Calculated properties

We ran PBEsol on r2SCAN geometries on the recoil ejection of ZrF from the surface of initially bare monoclinic ZrO2(-111), then modified (O replaced by 2 F: 6.8 per nm²) (kick along the outward normal to the group ZrF as a whole with ligands that it shared with its neighbours, which has 4 Zr-O, 3 Zr-F and 1 F-Zr bonds to the surface and whose Zr lies 2.95 Å below the highest atom, 1.33 nm² cell at 0 K) (remark: not checked against measurements) and found that its frozen-geometry removal energy E<sub>rem</sub> of neutral ZrF is 20.00 eV.